DFT results

According to DFT (PBE), TaNbN2 (P-6) (-1.6% biaxial strain in the (0001) plane) has a near-Fermi-level density of states (DOS, window half-width ≈ 0.4 eV) of 0.138 states/eV per atom, an E_strained − E_unstrained of 12.08 meV/atom and an average in-plane normal stress (+ tensile, − compressive) of -10.29 GPa.
According to HSE03, a 2D sheet of GaSbS3 has a calculated direct gap E_g,dir of 1.839 eV.
According to DFT (LDA), cubic Ca3ZnO4 (No. 221) has a bulk elastic modulus of 135 GPa.
According to DFT (PBE), monoclinic HfTi2NiSi4 (No. 6) has a near-Fermi-level density of states (DOS, window half-width ≈ 0.2 eV) of 0.516 states/eV per atom.
At the RPBE level, rhombohedral ScBN2 (No. 160) shows an electron effective mass of 1.38 mₑ.
At the PBE+D3(BJ) level, orthorhombic W2MoVS8 (No. 25) (-1.5% biaxial strain in the (010) plane) shows a longest W bond length in the first coordination shell of 2.394 Å and an ε_⊥ (normal to the (010) plane) of 0.485 %.
According to DFT (PBEsol), TiMoSi2 (Pmm2) has an enthalpy of formation of -0.47 eV atom⁻¹.
At the rSCAN level, tetragonal NbRh (No. 123) shows a near-Fermi-level density of states (DOS, window half-width ≈ 0.2 eV) of 0.799 states/eV per atom and a mean carrier speed at the Fermi energy of 6.269 10⁵ m/s.